According to WC, HfZr3Si8 (Cm) (remark: doubtful: it includes the strain energy of another functional's geometry) has an energy of mixing from HfSi2 and ZrSi2 in the Cmcm structure of -0.658 meV/atom.